Computed values

TiRh2Zn [Fm-3m] by PBEsol → mean atomic volume 14 Å³/atom